Calculated properties

When gamma-Na2BeF4 in Pnma is calculated with r2SCAN, the mean atoms-in-molecules (AIM) charge on Na is 0.91 e, the mean atoms-in-molecules (AIM) charge on Be is 1.78 e and the mean atoms-in-molecules (AIM) charge on F is -0.90 e.
When orthorhombic Sr₄PdIn₃ in Pmm2, No. 25 is calculated with r2SCAN, the mean atoms-in-molecules (AIM) charge on Sr is 1.31 e, the mean atoms-in-molecules (AIM) charge on Pd is -1.51 e and the mean atoms-in-molecules (AIM) charge on In is -1.24 e.
We ran r²SCAN+U+rVV10 on triclinic NaLi₂TiBr₆ in P1, No. 1 and found that its mean atoms-in-molecules (AIM) charge on Na is 0.87 e, its mean atoms-in-molecules (AIM) charge on Li is 0.91 e, its mean atoms-in-molecules (AIM) charge on Ti is 1.82 e and its mean atoms-in-molecules (AIM) charge on Br is -0.75 e.
We ran r2SCAN on orthorhombic Ti₃AlO in Cmcm, No. 63 and found that its mean atoms-in-molecules (AIM) charge on Ti is 0.97 e, its mean atoms-in-molecules (AIM) charge on Al is -1.40 e and its mean atoms-in-molecules (AIM) charge on O is -1.50 e.
When K3BaCe2O6 in C2/m is calculated with r²SCAN+U, the mean atoms-in-molecules (AIM) charge on K is 0.81 e, the mean atoms-in-molecules (AIM) charge on Ba is 1.49 e, the mean atoms-in-molecules (AIM) charge on Ce is 2.19 e and the mean atoms-in-molecules (AIM) charge on O is -1.39 e.
We ran r2SCAN on hexagonal Ti₅Sn₃ in P6₃/mcm, No. 193 and found that its mean atoms-in-molecules (AIM) charge on Ti is 1.02 e and its mean atoms-in-molecules (AIM) charge on Sn is -1.69 e.
When orthorhombic C₈H₆O₅Zn in Pca2₁, No. 29 is calculated with r²SCAN+rVV10, the mean atoms-in-molecules (AIM) charge on Zn is 1.39 e, the mean atoms-in-molecules (AIM) charge on H is 0.28 e, the mean atoms-in-molecules (AIM) charge on C is 0.41 e and the mean atoms-in-molecules (AIM) charge on O is -1.26 e.
We ran r2SCAN on orthorhombic TiRhIr₄ in Cmmm, No. 65 and found that its mean atoms-in-molecules (AIM) charge on Ti is 1.62 e, its mean atoms-in-molecules (AIM) charge on Rh is -0.27 e and its mean atoms-in-molecules (AIM) charge on Ir is -0.34 e.